First-principles data

According to r2SCAN+rVV10, Hf(NO3)4 adsorbed on a full inhibitor layer of bis(dimethylamino)dimethylsilane (bound by SiMe2(NMe2)2 → SiC6H17N2* + ½ H2; 1.9 per nm²) on bare Ru(0001) surface (simulation cell cross-section 1.57 nm²) (remark: the inhibitors move aside, over an unknown barrier) has a minimum O(molecule)–Ru(surface) distance of 2.16 Å, a minimum N(molecule)–Ru(surface) distance of 2.20 Å, a precursor Hf height above the top non-hydrogen atom of the undisturbed layer of -0.8 Å and a net QTAIM (Bader) charge of the adsorbed species of -1.44 e.